Si: silicon with 2 Na and 1 H added, and 1 Si removed, in charge state −1, structure f605ec by PBEsol -> energy from the start -0.23 eV